First-principles data

r2SCAN meta-GGA run on Si: the Si(001) surface with 1 N, 2 O and 2 H added, structure b22044 finished: energy from the start = -1.19 eV
PBEsol run on GaN: GaN with 2 Ga and 1 Mg added, in charge state +2, structure c1a3cd finished: energy from the start = -0.21 eV
PBEsol run on SiO2: α-quartz with 3 C added, structure efc17c finished: energy from the start = 0.52 eV
r2SCAN meta-GGA run on HfO2: monoclinic HfO2 with 2 Al added, and 2 Hf and 1 O removed, structure e1d2c3 finished: energy from the start = -0.69 eV